Simulation summary

Q: What does RPBE//rev-vdW-DF2 give for SiH$_{3}$I* dissociation to SiH$_{2}$I* + H* at the (111) surface of copper (remark: not checked against measurements)?
A: The energy change of the surface reaction, each species adsorbed on its own is -0.66 eV.

Q: What does RPBE//r2SCAN+rVV10 give for the etch step (*Si)Ge(OH)3 → *Si(OH) + Ge(OH)2(g) (Ge(OH)2 leaving) on Si(111) with every top Si atom bearing a single H (surface unit cell of 1.15 nm²) (remark: r2SCAN+rVV10 missed its lab check on desorption)?
A: The reaction energy with the separated products as the final state is -0.22 eV and the energy of the desorbed gaseous product relative to its adsorbed state is 0.01 eV.

Task: estimate the PBE0-D3(BJ)//ωB97X-D3(BJ) result for gaseous Pt(MeCp)Me2 (name: dimethyl(methylcyclopentadienyl)platinum) (remark: not checked against measurements).
Answer: vertical ionisation energy (VIE) 6.88 eV, AIE 6.65 eV, vertical EA 1.04 eV, adiabatic electron affinity EA_ad 1.50 eV and anion vertical detachment energy 2.10 eV

Q: What does B2GP-PLYP-D3(BJ)//ωB97X-D3(BJ) give for the gas-phase dissociative electron attachment e⁻ + ZnH(iPr) → Zn(iPr) + H⁻ (remark: not checked against measurements)?
A: The thermodynamic threshold energy at 0 K is 2.63 eV.